| Crystal | Symmetry | System | Functional | Result |
|---|---|---|---|---|
| barium zirconium sulfide Ba2Zr3S8 | C2/m | (1 0 0) facet | r²SCAN+rVV10 | ionisation energy 4.70 eV |
| CoAsP | P21/c | - | r2SCAN meta-GGA | mass per unit volume 6.46 g cm⁻³; E_hull (compound itself excluded from the hull) -1 meV atom⁻¹; cohesive energy Ec 4.07 eV atom⁻¹ |
| barium cobalt vanadium oxide Ba16Co15VO48 | P-1 | - | r²SCAN+U | bulk modulus B0 94 GPa |
| ordered Mg0.2Zn0.8Te(11-21) surface | P3m1 | - | r2SCAN meta-GGA | specific surface energy 0.33 J/m^2 |